DFT results

LDA gives ZrTe2 (P-3m1) (+3% biaxial strain in the (0001) plane, other dimensions held) a lowest optical phonon at the zone centre (negative if imaginary) of 102.4 cm⁻¹.
PBE predicts that a 2D slab of Sb2TaNbS8 (+0.5% biaxial strain in its plane) has a lowest optical phonon at the zone centre (negative if imaginary) of -55.98 cm⁻¹.
PET-OMat-S (machine-learned potential) gives WIrO4 (P-421m) a lowest optical phonon at the zone centre (negative if imaginary) of -204.5 cm⁻¹.
MACE-MPA-0 (machine-learned potential) predicts that PbLi2Sn (Fm-3m) has a lowest optical phonon at the zone centre (negative if imaginary) of 54.21 cm⁻¹.
PBEsol gives BaCaTi2O6 (R3m) a lowest optical phonon at the zone centre (negative if imaginary) of -122.8 cm⁻¹.
SevenNet-l3i5 (machine-learned potential) gives Al3InP4 (P-43m) (+1% biaxial strain in the (001) plane) a lowest optical phonon at the zone centre (negative if imaginary) of 101.9 cm⁻¹.
PBE gives Mg2PdAg (P4/mmm) a lowest optical phonon at the zone centre (negative if imaginary) of 94.31 cm⁻¹.
r²SCAN predicts that SrAg2Si2 (I4/mmm) (+3% biaxial strain in the (001) plane) has a lowest optical phonon at the zone centre (negative if imaginary) of 69.24 cm⁻¹.